DFT results

Within r2SCAN, monoclinic Ce(AsO$_{4}$)Br (C2/m) is found to have a volume of 16.9 Å³ per atom.
Within r2SCAN, tetragonal TiRh$_{3}$In$_{2}$ (P4/mmm) is found to have a volume of 15.9 Å³ per atom.
Hf2TiNi3PdAs4 (Pm) was studied in r2SCAN, where its volume equals 16.1 Å³ per atom.
Mg5IrPt4 (P4/mmm) was studied in r2SCAN, where its volume equals 15.3 Å³ per atom.
Pd3Pt12Zn (P4/mmm) was studied in r2SCAN, where its volume equals 15.1 Å³ per atom.
C18H6Ag2N14 (P21/c) was studied in r2SCAN+rVV10, where its volume equals 11.8 Å³ per atom.
orthorhombic Ti$_{3}$Sn (Pmmn) was studied in r2SCAN, where its volume equals 18.1 Å³ per atom.
Within r2SCAN, trigonal ZrNb$_{3}$V$_{8}$ (P3m1) is found to have a volume of 15.4 Å³ per atom.
Ba2ZrO3 (Immm) was studied in r2SCAN, where its volume equals 19.2 Å³ per atom.
Within r2SCAN, cubic Y$_{12}$MgFe$_{6}$ (Im$\bar{3}$) is found to have a volume of 25.5 Å³ per atom.
Within r2SCAN, K2LiBe2F7 (P-421m) is found to have a volume of 13.7 Å³ per atom.
orthorhombic IrSBr (Pmmn) was studied in r2SCAN+rVV10, where its volume equals 21.9 Å³ per atom.